First-principles data

## reaction Al(dmap)I* → Al(dmap)* + I* on Al/Cu-terminated η2-CuAl(001) (axes b < c < a), dmap: 1-dimethylamino-2-propoxide
RPBE//rev-vdW-DF2 results
remark: the saddle has no imaginary mode on a rigid slab
ETS − EIS, with the adsorbed reactant as initial state: 0.28 eV

## reaction AlCl* → Al* + Cl* on Al-terminated D023-ZrAl3(110)
RPBE//rev-vdW-DF2 results
ETS − EIS, with the adsorbed reactant as initial state: 0.37 eV
ETS relative to the gas-phase reactant: -1.25 eV

## step Rh(acac)3* → Rh(acac)2* + acac* on the (211) face of rhodium precovered by 1.1 acetylacetonate adsorbates per nm², 1.78 nm² cell, acac: acetylacetonate
rev-vdW-DF2 results
remark: this method missed its lab check on clean surfaces' barriers; DFT didn't follow the whole path
ETS − EIS, with the adsorbed reactant as initial state: 1.38 eV

## CH2CH* → CH2* + CH* on Al/Ru-terminated RuAl(110)
rev-vdW-DF2 results
remark: this method missed its lab check
ETS − EIS, with the adsorbed reactant as initial state: 1.06 eV

## HCOOH* → HCOO* + H* on Mo(321) precovered with 3.6 N(CH3)2/nm², supercell area of 1.11 nm²
optB88-vdW//rev-vdW-DF2 results
remark: the same calculation in rev-vdW-DF2 missed its lab check on clean surfaces' barriers
ETS − EIS, with the adsorbed reactant as initial state: 0.60 eV
activation energy of the reverse reaction from the separately adsorbed products: 2.01 eV
change in transition-state energy from the clean surface, with both energies relative to the gas: 0.14 eV

## the reaction (CH3)2NNH2* → CH3N(CH2)NH2* + H* on Ir(111) precovered with 2.9 CH2CHCH2 per nm², 1.03 nm² cell
RPBE//rev-vdW-DF2 results
remark: the layer rearranges into a higher form than its reference, and a lower one may exist; the reactant is unbound in this method, so this means little
ETS − EIS, with the adsorbed reactant as initial state: 0.67 eV

## elementary step CH3CH(CH3)OH* ⟶ CH3CH(CH2)OH* + H* on a Ru(0001) surface precovered with hexafluoroacetylacetonate at 1.3 nm⁻², 1.59 nm² cell, hfac: hexafluoroacetylacetonate
RPBE//rev-vdW-DF2 results
ETS − EIS, with the adsorbed reactant as initial state: 0.86 eV

## the reaction Al(Me-amd)* → Al* + Me-amd* on Al-terminated NiAl(100), Me-amd: N,N'-dimethylacetamidinate
r2SCAN+rVV10//rev-vdW-DF2 results
remark: the same calculation in rev-vdW-DF2 missed its lab check
ETS − EIS, with the adsorbed reactant as initial state: 0.90 eV

## CF3CCHC(CF3)O* → CF3CCHC(CF2)O* + F* on Al/Cu-terminated θ-CuAl2(101)
RPBE//rev-vdW-DF2 results
ETS − EIS, with the adsorbed reactant as initial state: 0.28 eV

## reaction Ni(dmap)2* → Ni(dmap)* + dmap* on Ni/Si-terminated NiSi(111) precovered with 7.8 Ni per nm², 1.54 nm² cell, dmap: 1-dimethylamino-2-propoxide
optB88-vdW//rev-vdW-DF2 results
remark: the same calculation in rev-vdW-DF2 missed its lab check on clean surfaces' barriers; the barrier may be too high, as the path starts above the reactants' lowest state; DFT didn't follow the whole path
ETS − EIS, with the adsorbed reactant as initial state: 0.39 eV
ETS relative to the gas-phase reactant: -3.08 eV

## the reaction Zn(C2H5)F* → Zn(C2H5)* + F* on Pt(111)
optB88-vdW//rev-vdW-DF2 results
remark: the same calculation in rev-vdW-DF2 missed its lab check; the top lies below the separated reactants or products
ETS − EIS, with the adsorbed reactant as initial state: 0.35 eV
ETS relative to the gas-phase reactant: -0.88 eV

## reaction Hf(NH2)Cp2* → Hf(NH2)(Cp)* + (Cp)* on Hf/N-terminated HfN(100)
optB88-vdW//rev-vdW-DF2 results
remark: the same calculation in rev-vdW-DF2 missed its lab check
ETS − EIS, with the adsorbed reactant as initial state: 0.03 eV

## the reaction CoCp(CO)2* → Co(CO)2* + (Cp)* on Si-terminated CoSi2(111) precovered with 5.4 CH3 per nm², 1.49 nm² cell
optB88-vdW//rev-vdW-DF2 results
remark: the same calculation in rev-vdW-DF2 missed its lab check on clean surfaces' barriers; the surface itself rearranges; DFT didn't follow the whole path
ETS − EIS, with the adsorbed reactant as initial state: 0.20 eV
ETS relative to the gas-phase reactant: -1.13 eV

## the reaction SiH3N(CH3)2* → SiH2N(CH3)2* + H* on Si-terminated Mo3Si(110) precovered with 3.0 CO per nm², 1.35 nm² cell
optB88-vdW//rev-vdW-DF2 results
remark: the same calculation in rev-vdW-DF2 missed its lab check on clean surfaces' barriers
ETS − EIS, with the adsorbed reactant as initial state: 0.13 eV
ETS relative to the gas-phase reactant: -2.02 eV
change in transition-state energy from the clean surface, with both energies relative to the gas: -0.06 eV

## reaction Al(N(CH3)2)* → Al* + N(CH3)2* on Al/Rh-terminated RhAl(110) precovered with 15.8 Al per nm², supercell area of 1.01 nm²
r2SCAN+rVV10//rev-vdW-DF2 results
remark: the same calculation in rev-vdW-DF2 missed its lab check on clean surfaces' barriers; the surface itself rearranges
ETS − EIS, with the adsorbed reactant as initial state: 0.65 eV
activation energy of the reverse reaction from the separately adsorbed products: 0.13 eV
change in transition-state energy from the clean surface, with both energies relative to the gas: 0.78 eV